When Ru_2 on Si(111):CH3, one CH3 per outermost Si atom (most stable of the structures adsorbed flat) is calculated with r2SCAN+rVV10 (remark: an atom lies within the surface; the lowest form lies wholly beneath the top layer; the flat form isn't level), the shortest Ru-Ru distance in the cluster is 2.84 Å, the minimum distance to surface Si atoms is 2.37 Å, the total Hirshfeld spin moment of the cluster is 0.0 μB and the adhesion energy relative to the free cluster frozen in its supported geometry (positive = bound) is 8.87 eV.
We ran r2SCAN+rVV10 on Ru_3 on clean monoclinic WO3(001) (lowest-energy 3D or upright configuration) (remark: an atom lies within the surface) and found that its shortest Ru-Ru distance in the cluster is 2.33 Å, its minimum distance to surface O atoms is 2.00 Å, its Q_Bader of the cluster is 1.58 e, its total Hirshfeld spin moment of the cluster is 5.7 μB and its adhesion energy relative to the free cluster frozen in its supported geometry (positive = bound) is 5.06 eV.